Simulation summary

Compound; Space group; Case; Theory; Average DOS within approximately ±0.4 eV of the Fermi level [states/eV per atom]
Nb2Mo2W2IrPt; P1, No. 1; 2 + 2 superlattice; SCAN; 0.947
NbMoSe4; P-6m2, No. 187; -; LDA; 0.392
ordered Hf0.5Ti0.5Ta0.5Nb0.5N2; P2/m, No. 10; 1 + 1 superlattice; RPBE; 0.403
Sc2NbVSi4; Pm, No. 6; 2 + 2 superlattice; GGA-PBE; 0.459